Simulation summary

We ran r2SCAN meta-GGA on K2CdGe2O6 in C2221 and found that its valence-band separation Ev1 − Ev2 is 0.10 eV.
When tetragonal AsCaNSr2 in P4/mmm is calculated with r2SCAN+rVV10, the valence-band separation Ev1 − Ev2 is 0.00 eV.
We ran r2SCAN meta-GGA on tetragonal CaF6K2Mg in P4/mmm and found that its valence-band separation Ev1 − Ev2 is 0.00 eV.
We ran r2SCAN meta-GGA on monoclinic Ca2N2Zn in C2/m and found that its valence-band separation Ev1 − Ev2 is 0.24 eV.
We ran r2SCAN+rVV10 on FrLiPbS2 in C2/m and found that its valence-band separation Ev1 − Ev2 is 0.19 eV.
When NaCoSeS in R3m is calculated with r2SCAN meta-GGA, the valence-band separation Ev1 − Ev2 is 0.00 eV.
We ran r2SCAN meta-GGA on monoclinic CuMgNaS2 in P2/c and found that its valence-band separation Ev1 − Ev2 is 0.02 eV.
We ran r2SCAN meta-GGA on ZnSbBO5 in C2/c and found that its valence-band separation Ev1 − Ev2 is 0.24 eV.